* clean TiN(100) surface, reaction [C5HF6O2]* + MoO2Cl2 → Cl* + [C5HF6O2]MoO2Cl* at a full inhibitor layer of hexafluoroacetylacetone (enol) (bound by Hhfac → C5HO2F6* + ½ H2; 2.8 per nm²), 1.78 nm² cell, gas at 10 Pa: transition-state theory on optB88-vdW//r2SCAN+rVV10 (remark: not checked against measurements; its electronic state is in doubt; other bonds change too; the product can fall back, so it assumes a further step that takes 1 s; with estimated vibrations) log₁₀ of the net reaction rate per surface site (s⁻¹) at 250 °C, side reactions ignored -22.6, log₁₀ of the net reaction rate per surface site (s⁻¹) at 400 °C, side reactions ignored -18.5, log₁₀ of the net reaction rate per surface site (s⁻¹) at 550 °C, side reactions ignored -17.6